First-principles data

bare TiN(100) surface, reaction C6H4N3* + H2 → benzotriazole + H* at a full inhibitor layer of benzotriazole (bound by benzotriazole → C6H4N3* + ½ H2; 5.0 per nm²), in-plane cell area 1.78 nm²
functional: r2SCAN+rVV10
d_TS(H–N) of the bond formed in the reaction: 1.34 Å
interatomic H–H distance at the TS for a bond that breaks: 1.02 Å
shorter of the two scissile nitrogen–titanium bond distances at the transition state: 2.07 Å
longer of the two scissile N–Ti bond lengths in the TS geometry: 2.44 Å
lower bound on the imaginary frequency of the transition state: 1171 cm-1
zero-point energy correction to the transition-state energy relative to the separated reactants: 0.09 eV